DFT results

With DFT-PBE, we obtain for Li2CaGe2 in I4/mmm a cell volume per atom of 20.3 Å³/atom. Calculations on Na2ZnS2 in Ibam with hybrid DFT (HSE06) yield a cell volume per atom of 21.3 Å³/atom. Calculations on KNb2B2O2 in R-3m with DFT (r2SCAN) yield an Allen-Dynes logarithmic average frequency ωln calculated with the r2SCAN functional of 30.2 meV, a defect-free London length λL with the r2SCAN functional of 54 nm, a ξ0 (clean limit, r2SCAN) of 5329 nm and a λ⟨ω²⟩ (r2SCAN) of 490 meV². Calculations on CdAlBO4 in I-4 with DFT (r2SCAN) yield a mass density of 4.49 g/cc and a cohesion energy of 5.66 eV atom⁻¹.